According to r2SCAN+rVV10, the (121) surface of Sr2F5 (Ibam) has a vacuum work function of 8.34 eV.

According to DFT (r2SCAN), the (01-15) surface plane of GaAlSb2 (#160) (remark: may be polar) has a surface energy γ of 0.78 J m⁻².

According to DFT (r2SCAN), KAu3In4 (Pnma) has a magnetic moment per atom of 0.00 μB/atom.

According to DFT (r2SCAN), Zr16Ti16NiGa8C24 (#187) (NSP calculation) has a ΔE_f of -0.89 eV/atom.

At the HSE06+D3 level, Ga3(BN4O12)(NO2)4(NO3)12 (#82) shows a magnetic moment per atom of 0.00 μB/atom.

At the HSE06 (on a learned potential's structures, which DFT didn't relax again where its forces were small, with any size correction from that potential's own relaxations, and in HSE06's lattice) level, V2WO6 (#136) shows a HSE06 migration barrier of interstitial Cu along the lowest-energy path of 0.561 eV.

According to vdW-DF-cx, Ge2As2Te5 (#164) has a crystal elongation from the Wulff construction of 1, a flatness of the equilibrium crystal habit of 2.03, a fractional area of the dominant set of symmetry-equivalent faces on the Wulff polyhedron of 47 %, a weighted surface energy γ̄ (Wulff shape) of 0.34 J m⁻², a 5 nm particle formation energy of 0.035 eV/atom and a sphericity of the Wulff shape of 0.84.

According to r2SCAN+U, CoPt3O6 (#65) has a mean atomic volume of 11.2 Å3/atom.